- an In dangling bond (backed by two As and one O) near the interface of HfO2 on In-terminated InAs(001), 0.3 Å into the InAs from interface 1, the upper cation-terminated (001) face of InAs against HfO2, total charge 0, reaction: In• + HCl → In-Cl + H: r2SCAN meta-GGA (remark: one path at one site in one model; the released atom ends up bonded, not free; not checked against measurements) transition-state energy relative to the isolated neutral dangling bond and gas-phase HCl 0.76 eV
- elementary step AlHI* → AlH* + I* on D0₂₃-type ZrAl3(110) with Al termination: RPBE//rev-vdW-DF2 (remark: this method puts whole depositions too far uphill) reaction energy with each species adsorbed separately -0.10 eV
- 4H-carborundum, complex formed by vanadium incorporated on the Si sublattice and a C vacancy, on the hexagonal site of C and the quasi-cubic site of Si, magnetic moment 0 μB at charge -1 and 1 μB at charge -2, metastable configuration at charge -1: HISS (remark: may be a broken-symmetry spin state; such values missed their lab check) free-to-bound emission linewidth at 0 K (electron capture in charge state -1) 0.39 eV, PL band width W(0 K) for hole capture by the -2 state 0.41 eV
- a Si dangling bond (backed by two C and one O) near the interface of SiO2 on 3C-SiC(001), 0.7 Å into the 3C-SiC from interface 1, total charge 0, reaction: Si• + H2 → Si-H + H: r2SCAN meta-GGA (remark: one path at one site in one model; the same calculation in HSE06 missed its lab check) initial-state energy relative to the isolated neutral dangling bond and gas-phase H2 0.25 eV, transition-state energy relative to the isolated neutral dangling bond and gas-phase H2 0.94 eV, ΔE_rxn (separated reactants → separated products) 0.89 eV
- amorphous In-Ga-Zn oxide (In:Ga:Zn = 3:1:1), O atom (bonded to 3 In and 1 Zn; 3.28 Å from the defect) at interstitial H (charge -1; as H on metal; nearest metals Zn at 1.6 Å, In at 1.9 Å, In at 2.3 Å, Zn at 3.0 Å and Zn at 3.5 Å): LAK on r2SCAN geometries (remark: such values missed their lab check; a learned potential made the glass; usually not the lowest form at this charge) ¹⁷O QCC (C_Q) 2.41 MHz
- amorphous InGaZnO4 (cooled at 3 K/ps), In atom (bonded to 5 O at 2.10 to 2.25 Å), defect-free, quenched sample 6: HSE06 on r2SCAN geometries (remark: such values missed their lab check, which had only other elements; a learned potential made the glass) ¹¹⁵In nuclear quadrupole coupling constant (C_Q) -243 MHz
- wurtzite GaN (P63mc), Be on Ga's site next to a vacancy of Ga, net spin 3 μB at charge -1 and 2 μB at charge -2, in a metastable form at charge -2: HSE06 hybrid DFT (remark: the spin is unsure) trap level Et − Ev (-1/-2) 1.74 eV, trap depth Ec − Et (-1/-2) 1.47 eV
- the gas-phase reaction MoOF4 + Si(OSiH3)3 → MoF4 + Si(O)(OSiH3)3, second reactant: a molecular model of an E′ centre, which is a threefold Si with an unpaired electron; surface modeled: silica: CCSD(T)//ωB97X-D3(BJ) (remark: not checked against measurements; the pair has a much lower bound form, so the molecule may stay on the site instead) heat of reaction ΔH at 298 K 92.3 kJ/mol